surface reaction HCOOH_ads → CHOH_ads + O_ads on Mo(110) with 2.7 × 10¹⁴ cm⁻² of preadsorbed N(CH3)2, 1.12 nm² cell; harmonic transition-state theory on RPBE//rev-vdW-DF2 (remark: the barrier may be too high, as the path starts above the reactants' lowest state; any barrier to entering the layer is left out); decadic logarithm of the reactive sticking coefficient at 300 °C in the absence of blocking by the layer: -2.3
the reaction Ru(Me-amd)2(CO)2* → Ru(CH3NC(CH3)NCH2)(Me-amd)(CO)2* + H* on Ru(10-15) precovered with 5.9 CO per nm², 1.69 nm² cell, Me-amd: N,N'-dimethylacetamidinate; harmonic transition-state theory on RPBE//rev-vdW-DF2 (remark: any barrier to entering the layer is left out; may be too fast, as any rise to the separated fragments isn't counted); decadic logarithm of the reactive sticking coefficient at 300 °C in the absence of blocking by the layer: -24.4